DFT results

Compound & Symmetry & Functional & Result \\
\hline
Fe$_5$Pd$_5$Pt$_2$ intermetallic & No. 12 & DFT (r2SCAN) & density of states at the Fermi level 0.60 per eV per atom \\
C$_{14}$H$_{12}$ClNO$_3$ & No. 2 & r2SCAN+rVV10 & Bader partial charge averaged over C sites 0.27 e; Bader partial charge averaged over H sites 0.12 e; Bader partial charge averaged over O sites -1.20 e; Bader partial charge averaged over N sites -1.36 e; Bader partial charge averaged over Cl sites -0.25 e \\